{"formula": "amorphous In-Ga-Zn-O (In:Ga:Zn = 1:4:1)", "case": "O atom (neighbours Ga at 1.89 Å (which has 4 O), Ga at 1.93 Å (4 O), Ga at 1.95 Å (4 O); 2.32 Å from the defect) at an O vacancy with one H 2.5 Å away (charge +1; as H on metal; the missing O was bonded to 3 Ga; the metals nearest to the vacant site are Ga at 1.8 Å, Ga at 2.2 Å, Ga at 2.3 Å, Zn at 2.8 Å and Ga at 3.1 Å)", "xc": "HSE06 on r²SCAN geometries", "remark": "such values missed their lab check; a learned potential made the glass", "¹⁷O C_Q [MHz]": 6.86, "EFG asymmetry parameter η": 0.17}
{"formula": "amorphous In-Ga-Zn-O (In:Ga:Zn = 1:3:6)", "case": "O atom (bonded to 2 Ga and 2 Zn; 3.55 Å from the defect) at interstitial H (charge -1; as a hydroxyl; nearest metals Ga at 2.3 Å, Zn at 2.3 Å, Zn at 2.6 Å, Zn at 2.7 Å and Zn at 2.8 Å)", "xc": "HSE06 on r²SCAN geometries", "remark": "such values missed their lab check; a learned potential made the glass; metals trap two of the electrons, and in HSE06 such forms are almost never as stable as charge +1", "¹⁷O C_Q [MHz]": -2.24}
{"formula": "amorphous In-Ga oxide (In:Ga = 1:1)", "case": "O atom (bonded to 2 In and 2 Ga; 2.63 Å from the defect) at an O vacancy holding one H (charge +1; as H on metal; the missing O was bonded to 3 Ga; nearest metals Ga at 1.7 Å, Ga at 2.0 Å, Ga at 2.3 Å, Ga at 3.3 Å and In at 3.5 Å)", "xc": "HSE06 on r²SCAN geometries", "remark": "such values missed their lab check; a learned potential made the glass", "¹⁷O C_Q [MHz]": 3.00}
{"formula": "amorphous In-Ga-Zn-O (In:Ga:Zn = 5:1:3)", "case": "O atom (bonded to 1 In and 3 Zn; 3.82 Å from the defect) at interstitial H (charge +1; as a hydroxyl; nearest metals In at 2.5 Å, Ga at 2.5 Å, Zn at 2.9 Å, In at 2.9 Å and In at 3.1 Å)", "xc": "DFT-r2SCAN", "remark": "such values missed their lab check; a learned potential made the glass; includes a lasting rearrangement of the glass", "¹⁷O C_Q [MHz]": 3.56, "EFG asymmetry parameter η": 0.67}
{"formula": "amorphous Ga-Zn oxide (Ga:Zn = 1:1)", "case": "O atom (bonded to 2 Ga and 1 Zn at 1.84 to 2.07 Å), defect-free, quenched sample 7", "xc": "DFT-r2SCAN", "remark": "such values missed their lab check; a learned potential made the glass", "¹⁷O C_Q [MHz]": 5.01, "EFG asymmetry parameter η": 0.75}
{"formula": "a-InGaO (In:Ga = 1:2)", "case": "O atom (bonded to 2 In and 1 Ga; 2.58 Å from the defect) at an O vacancy (charge +2; the missing O was bonded to 2 In and 1 Ga; nearest metals In at 2.1 Å, Ga at 2.2 Å, In at 2.5 Å, In at 2.9 Å and In at 3.1 Å)", "xc": "LAK on r²SCAN geometries", "remark": "such values missed their lab check; a learned potential made the glass; includes a lasting rearrangement of the glass", "¹⁷O C_Q [MHz]": 4.36}
{"formula": "a-InZnO (In:Zn = 5:1)", "case": "O atom (bonded to 2 In and 1 Zn at 1.92 to 2.09 Å), undefected host, quenched structure no. 6", "xc": "DFT-r2SCAN", "remark": "such values missed their lab check; a learned potential made the glass", "¹⁷O C_Q [MHz]": 4.67, "EFG asymmetry parameter η": 0.22}
{"formula": "a-InGaO (In:Ga = 2:1)", "case": "O atom (bonded to 3 In and 1 Ga; 2.96 Å from the defect) at an O vacancy (charge 0; the missing O was bonded to 2 In and 1 Ga; nearest metals In at 1.7 Å, Ga at 1.9 Å, In at 2.4 Å, In at 3.4 Å and In at 3.4 Å)", "xc": "LAK on r²SCAN geometries", "remark": "such values missed their lab check; a learned potential made the glass; it may ionize in a larger cell", "¹⁷O C_Q [MHz]": 2.21}
{"formula": "a-GaZnO (Ga:Zn = 2:1)", "case": "O atom (bonded to 2 Ga and 1 Zn at 1.80 to 1.92 Å), undefected host, quenched structure no. 5", "xc": "HSE06 on r²SCAN geometries", "remark": "such values missed their lab check; a learned potential made the glass", "¹⁷O C_Q [MHz]": 4.78}
{"formula": "amorphous In-Zn oxide (In:Zn = 1:2)", "case": "O atom (bonded to 2 In and 2 Zn; 3.19 Å from the defect) at an O vacancy holding one H (charge -1; as H on metal; the missing O was bonded to 3 Zn; nearest metals Zn at 1.7 Å, Zn at 1.7 Å, Zn at 2.8 Å, Zn at 3.1 Å and In at 3.1 Å)", "xc": "HSE06 on r²SCAN geometries", "remark": "such values missed their lab check; a learned potential made the glass; it may ionize in a larger cell; metals trap two of the electrons, and in HSE06 such forms are almost never as stable as charge +1; includes a lasting rearrangement of the glass", "¹⁷O C_Q [MHz]": 2.88}
{"formula": "a-GaZnO (Ga:Zn = 1:2)", "case": "O atom (bonded to 2 Ga and 2 Zn at 1.85 to 2.25 Å), undefected host, quenched structure no. 6", "xc": "DFT-r2SCAN", "remark": "such values missed their lab check; a learned potential made the glass", "¹⁷O C_Q [MHz]": -2.58, "EFG asymmetry parameter η": 0.65}
{"formula": "amorphous In-Zn oxide (In:Zn = 2:1)", "case": "O atom (bonded to 4 In; 3.04 Å from the defect) at an O vacancy holding one H (charge +1; as H on metal; the missing O was bonded to 4 In; nearest metals In at 2.1 Å, In at 2.2 Å, In at 2.4 Å, In at 2.8 Å and Zn at 3.7 Å)", "xc": "HSE06 on r²SCAN geometries", "remark": "such values missed their lab check; a learned potential made the glass; the structure isn't a minimum in HSE06", "¹⁷O C_Q [MHz]": 2.61}
{"formula": "amorphous In-Zn oxide (In:Zn = 1:5)", "case": "O atom (bonded to 2 In and 2 Zn; 2.86 Å from the defect) at an O vacancy holding one H (charge +1; as H on metal; the missing O was bonded to 2 In and 2 Zn; nearest metals Zn at 1.9 Å, In at 2.2 Å, In at 2.4 Å, Zn at 2.7 Å and Zn at 3.6 Å)", "xc": "LAK on r²SCAN geometries", "remark": "such values missed their lab check; a learned potential made the glass", "¹⁷O C_Q [MHz]": 2.28}
{"formula": "amorphous In-Ga-Zn oxide (In:Ga:Zn = 1:1:2)", "case": "O atom (bonded to 2 Ga and 1 Zn; 3.04 Å from the defect) at an O vacancy holding one H (charge -1; as H on metal; the missing O was bonded to 1 In, 1 Ga and 2 Zn; nearest metals In at 1.6 Å, Ga at 1.6 Å, Zn at 2.5 Å, Ga at 2.9 Å and Zn at 2.9 Å)", "xc": "LAK on r²SCAN geometries", "remark": "such values missed their lab check; a learned potential made the glass; metals trap two of the electrons, and in HSE06 such forms are almost never as stable as charge +1", "¹⁷O C_Q [MHz]": 4.65}
{"formula": "amorphous In-Ga-Zn-O (In:Ga:Zn = 10:1:1)", "case": "O atom (bonded to 4 In; 3.41 Å from the defect) at an O vacancy (charge +2; the missing O was bonded to 4 In; nearest metals In at 2.1 Å, In at 2.2 Å, In at 2.5 Å, In at 2.7 Å and In at 3.0 Å)", "xc": "DFT-r2SCAN", "remark": "such values missed their lab check; a learned potential made the glass; includes a lasting rearrangement of the glass", "¹⁷O C_Q [MHz]": 2.73, "EFG asymmetry parameter η": 0.56}
{"formula": "amorphous In-Ga-Zn-O (In:Ga:Zn = 1:1:4)", "case": "O atom (bonded to 2 In and 2 Zn; 3.23 Å from the defect) at an O vacancy (charge 0; the missing O was bonded to 2 In and 2 Zn; nearest metals In at 1.5 Å, Zn at 1.8 Å, Zn at 2.2 Å, Ga at 3.0 Å and In at 3.1 Å)", "xc": "LAK on r²SCAN geometries", "remark": "such values missed their lab check; a learned potential made the glass", "¹⁷O C_Q [MHz]": -1.97}